Computed values

Formula & Space group & System & Functional & Result \\
\hline
ordered Zr0.5Ti0.5N & C2 & biaxial ε∥ = -4.5%, (010) plane & vdW-DF2 & electronic density of states near the Fermi level (within about 0.4 eV) 0.390 states/eV per atom \\
C4 Ge2 Pb3 Sn3 & Pmm2 & uniaxially strained by -2% along [100] & WC & electronic density of states near the Fermi level (within about 0.4 eV) 0.161 states/eV per atom \\
WTaCo8Al2 intermetallic & P3m1 & - & WC & electronic density of states near the Fermi level (within about 0.4 eV) 1.257 states/eV per atom; degree of spin polarisation around EF -5.67 %; maximum spin magnetic moment on a single atom 0.545 μ_B \\
TiNb2WCo2 & I4mm & +3% biaxial strain in the (001) plane & r2SCAN & electronic density of states near the Fermi level (within about 0.4 eV) 1.091 states/eV per atom; E_strain 31.72 meV atom⁻¹; mean in-plane stress σ∥ (positive = tensile) 11.06 GPa \\